| formula | case | method | remark | ¹⁷O NMR quadrupolar coupling parameter C_Q [MHz] | asymmetry parameter of the nuclear quadrupole interaction |
|---|---|---|---|---|---|
| a-InGaZnO₄ at a low density of 5.24 g/cm³ | O atom (bonded to 1 In, 1 Ga and 1 Zn; 3.11 Å from the defect) at an O vacancy (charge 0; the missing O was bonded to 2 Ga and 2 Zn; nearest metals Ga at 1.5 Å, Ga at 1.6 Å, Zn at 2.5 Å, Zn at 3.3 Å and Zn at 3.6 Å) | r2SCAN | such values missed their lab check; a learned potential made the glass | -5.66 | 0.77 |